SrSc4Ag5 (P4/mmm) by r2SCAN meta-GGA => nearest neighbours (Sc–Ag) 2.89 Å, nearest neighbours (Sr–Ag) 3.37 Å
FePd2Cu5 (Pbam) by r2SCAN meta-GGA => nearest neighbours (Fe–Pd) 2.57 Å, nearest neighbours (Cu–Cu) 2.58 Å